Ag3Mg, (0001) film, with a thickness of about 7 Å
functional: WC
average DOS within approximately ±0.2 eV of the Fermi level: 0.385 states/eV per atom